According to r2SCAN+rVV10, a (10-13)-oriented surface of SbSiSe3 (P-31m) has a surface energy of 0.25 J/m^2.